Calculated properties

With r2SCAN meta-GGA, we obtain for neutral bromine on the manganese site (BrMn) in MnRbCl2Br [I4/mcm] (40-atom supercell, elemental reference states) a formation enthalpy of 5.42 eV.

With HSE06 hybrid DFT, we obtain for a neutral Cu interstitial in Cs2SrMgBi2 [P-4m2] (24-atom cell, from the pure elements) (remark: doubtful: it includes the strain energy of another functional's geometry) a formation enthalpy of 1.51 eV.

With rev-vdW-DF2, we obtain for a neutral iridium-site vacancy (VIr) (5-fold site) in Sn4PtIr3La2 [P-4m2] (30-atom supercell, elemental reference states) (remark: doubtful: it includes the strain energy of another functional's geometry) a formation enthalpy of -0.10 eV.

With GGA-PBEsol, we obtain for a neutral gallium-site vacancy (VGa) (site 1 of 2) in Ga3InAs2Sb2 [Pmm2] (32-atom supercell, elemental reference states) a formation enthalpy of 2.18 eV.

Calculations on a neutral interstitial nitrogen atom (N_{i}) in Ni9PtMn2 [Cmmm] (24-atom supercell, elemental reference states) with SevenNet-l3i5 (machine-learned potential) yield a formation enthalpy of 0.24 eV.

Calculations on a neutral cesium-site vacancy (VCs) in TaCs2Br6 [Fm-3m] (36-atom supercell, elemental reference states) with r2SCAN meta-GGA yield a formation enthalpy of 2.67 eV.

With r2SCAN meta-GGA, we obtain for a neutral aluminum-site vacancy (VAl) (9-fold site) in Al3Cu3Ir2 [P3m1] (32-atom supercell, elemental reference states) a formation enthalpy of 2.25 eV.

With GGA-PBEsol, we obtain for neutral antimony on the selenium site (SbSe) (site 1 of 4) in a sheet of InSb5Se4Te5 (30-atom supercell, elemental reference states) a formation enthalpy of 1.03 eV.

With GGA-PBEsol, we obtain for a neutral Se vacancy (4-fold site) in Ti4MnSe8 [I-4m2] (26-atom cell, from the pure elements) a formation enthalpy of 1.84 eV.

Calculations on a neutral barium-site vacancy (VBa) in Cu2RhBa [R3m] (32-atom supercell, elemental reference states) with GGA-PBEsol yield a formation enthalpy of 3.13 eV.

With HSE06 hybrid DFT, we obtain for a neutral manganese-site vacancy (VMn) in a sheet of MnAsS4 (36-atom supercell, elemental reference states) (remark: doubtful: it includes the strain energy of another functional's geometry) a formation enthalpy of 4.65 eV.

With PBEsol+D3(BJ), we obtain for a neutral chlorine-site vacancy (VCl) in AuRb2Cl [R-3m] (28-atom supercell, elemental reference states) (remark: doubtful: the run may have ended in a false, metastable or unconverged electronic or spin state) a formation enthalpy of 4.85 eV.

Calculations on neutral interstitial hafnium (Hf_{i}) in Sn2HfGeO8 [Cm] (36-atom supercell, elemental reference states) with r2SCAN+rVV10 (remark: doubtful: it includes the strain energy of another functional's geometry) yield a formation enthalpy of -4.47 eV.

Calculations on a neutral silver-site vacancy (VAg) in Zn2Ag3La [P6/mmm] (36-atom supercell, elemental reference states) with GGA-PBEsol yield a formation enthalpy of 1.11 eV.

Calculations on a neutral silver-site vacancy (VAg) (site 4 of 4) in Al3Ag4 [R3m] (Al-rich limit, 28-atom supercell) with r2SCAN meta-GGA yield a formation enthalpy of 0.82 eV.

With PET-OMat-S (machine-learned potential), we obtain for a neutral sulfur-site vacancy (VS) (next to 1 Ag and 3 Cr) in TaCr3Ag2S8 [R-3m] (28-atom supercell, elemental reference states) a formation enthalpy of 2.03 eV.

Calculations on a neutral magnesium-site vacancy (VMg) (site 3 of 3) in SnMg4Sr2Ge3 [P-4m2] (30-atom supercell, elemental reference states) with BEEF-vdW (remark: doubtful: it includes the strain energy of another functional's geometry) yield a formation enthalpy of 0.25 eV.

With DFT-LDA, we obtain for neutral sulfur on the palladium site (SPd) (site 1 of 2) in Pd2SrS4 [P2_1/m] (28-atom supercell, elemental reference states) (remark: doubtful: it includes the strain energy of another functional's geometry) a formation enthalpy of 1.57 eV.

Calculations on a neutral Co-on-Ge antisite in Co3Ga3Ge [R-3m] (28-atom cell, from the pure elements) with HSE06 hybrid DFT (remark: doubtful: it includes the strain energy of another functional's geometry) yield a formation enthalpy of -0.46 eV.

With GGA-PBEsol, we obtain for a neutral indium-site vacancy (VIn) (site 1 of 3) in Al2In3N3As2 [Cm] (30-atom supercell, elemental reference states) a formation enthalpy of 1.58 eV.

Calculations on a neutral titanium-site vacancy (VTi) (site 2 of 2) in FeTi3S6 [P-31c] (40-atom supercell, elemental reference states) with r2SCAN+rVV10 (remark: doubtful: it includes the strain energy of another functional's geometry) yield a formation enthalpy of 4.40 eV.

Calculations on a neutral bismuth-site vacancy (VBi) in Bi2ScS4Br [C2/m] (48-atom supercell, elemental reference states) with OFR2 (remark: doubtful: it includes the strain energy of another functional's geometry) yield a formation enthalpy of 4.25 eV.

Calculations on a neutral Sn vacancy (next to 3 Au and 3 Cu) in CoAu2CuSn4 [P3m1] (32-atom cell, from the pure elements) with r2SCAN+SOC (remark: doubtful: it includes the strain energy of another functional's geometry) yield a formation enthalpy of 1.34 eV.

Calculations on a neutral Li interstitial in AgBiW2O8 [I-4] (24-atom cell, from the pure elements) with DFT-LDA (remark: doubtful: it includes the strain energy of another functional's geometry) yield a formation enthalpy of -1.23 eV.

Calculations on a neutral interstitial hydrogen atom (H_{i}) in In6Zr [Fm-3m] (In-rich limit, 28-atom supercell) with HSE06 hybrid DFT (remark: doubtful: it includes the strain energy of another functional's geometry) yield a formation enthalpy of 0.63 eV.

Calculations on a neutral N vacancy (site 1 of 5) in Ga3Al3N5P [Pm] (24-atom cell, from the pure elements) with GGA-PBEsol yield a formation enthalpy of 4.05 eV.

Calculations on a neutral tellurium-site vacancy (VTe) (site 3 of 4) in Hg3Cd4Se3Te4 [Cm] (42-atom supercell, elemental reference states) with r2SCAN meta-GGA yield a formation enthalpy of 1.36 eV.

With r2SCAN meta-GGA, we obtain for a neutral hafnium-site vacancy (VHf) in Al2Cu4HfCa [P-6m2] (32-atom supercell, elemental reference states) (remark: doubtful) a formation enthalpy of 2.32 eV.

Calculations on neutral interstitial tin (Sn_{i}) in SnCl2 [C2/m] (Cl-rich limit, 27-atom supercell) with MACE-MPA-0 (machine-learned potential) (remark: doubtful: it includes the strain energy of another functional's geometry) yield a formation enthalpy of 5.12 eV.

Calculations on neutral gold on the indium site (AuIn) (site 5 of 6) in Sn3Au5In6Ag [P1] (30-atom supercell, elemental reference states) with r2SCAN+D3(BJ)-ATM (remark: doubtful: it includes the strain energy of another functional's geometry) yield a formation enthalpy of 0.69 eV.

With LAK, we obtain for a neutral Sn vacancy in AgSn4 [C2/m] (30-atom cell, Sn-rich) (remark: doubtful: it includes the strain energy of another functional's geometry) a formation enthalpy of -0.60 eV.

With r2SCAN+D3(BJ), we obtain for a neutral selenium-site vacancy (VSe) in PtSSe [P-3m1] (24-atom supercell, elemental reference states) a formation enthalpy of 2.09 eV.